First-principles data

Task: estimate the GGA-PBEsol result for a Ti atom occupying a Nb lattice site (TiNb) (site 3 of 6) in Nb3S5 in P1, No. 1 (1/12 substitution).
Answer: substitution energy -0.16 eV

Task: estimate the HSE result for Y4RuCu2Zn (11-20) in R-3m, No. 166 (film thickness 9.7 Å).
Answer: density of states within about 0.2 eV of the Fermi level 0.630 states/eV per atom

Task: estimate the r²SCAN+SOC result for Hf3MoRu2 (110) in P4/mmm, No. 123 (film thickness 9.1 Å).
Answer: work function 4.41 eV

Task: estimate the MACE-MPA-0 (machine-learned potential) result for Mg3HfNi4 in P4/mmm (remark: without LO-TO splitting).
Answer: highest zone-center phonon 299 cm⁻¹

Q: What does GGA-PBEsol give for WVO4 (110) in I41md, No. 109 (film thickness 7.1 Å)?
A: The work function is 5.08 eV.

Task: estimate the r²SCAN+SOC result for HfNbSn (100) in I4/mmm, No. 139 (film thickness 8.0 Å).
Answer: density of states within about 0.2 eV of the Fermi level 1.107 states/eV per atom

Task: estimate the GGA-PBEsol result for a Mo atom occupying a Sn lattice site (MoSn) in alpha-SnS (1/16 substitution) (remark: doubtful: it relaxed to a cell whose proportions differ from the given one's by over 8%).
Answer: net spin moment of the cell 2.778 μB and largest spin moment on one atom 1.667 μB

Q: What does GGA-PBEsol give for ordered In1.5Al0.5NAs in Cm, No. 8?
A: The volume is 19.5 Å³ per atom.

Q: What does MACE-MPA-0 (machine-learned potential) give for CoAg2Cu in P3m1, No. 156?
A: The bulk modulus is 112 GPa.

Task: estimate the BEEF-vdW result for a Mn atom occupying a Cu lattice site (MnCu) (site 2 of 3) in Y6PdCu5 in Cmmm, No. 65 (1/15 substitution).
Answer: density of states within about 0.4 eV of the Fermi level 0.777 states/eV per atom, spin polarisation near the Fermi level -7.77 %, net spin moment of the cell 3.4 μB and largest spin moment on one atom 3.590 μB

Task: estimate the DFT-LDA result for a neutral Cu monovacancy (VCu) in CaAu10Cu2 in P-1, No. 2 (26-atom host supercell, chemical potentials taken from the elemental phases) (remark: doubtful: it includes the strain energy of another functional's geometry).
Answer: formation energy 1.66 eV

Q: What does SevenNet-l3i5 (machine-learned potential) give for Ti4Pt5Zn in P4/mmm, No. 123?
A: The formation energy is -0.84 eV per atom.